compound, space group, case, functional, "d_min(Ru–As), q = +1 [angstrom]", ruthenium displacement from the lattice site in the +1 charge state [angstrom], "d_min(Ru–As), q = 0 [angstrom]", ruthenium displacement from the lattice site in the 0 charge state [angstrom], "d_min(Ru–As), q = -2 [angstrom]", ruthenium displacement from the lattice site in the -2 charge state [angstrom]
luzonite Ga₃AlAs₄, "P-43m, no. 215", "Ru substitutional on Ga (Ru(Ga)), ordered phase of the alloy", DFT-r2SCAN, 2.38, 0.01, 2.40, 0.11, 2.42, 0.01